Calculated properties

NiAs-type NbS, (11-20) slab, 8.1 Å film | SG4 | density of states within about 0.2 eV of the Fermi energy: 0.816 states/eV per atom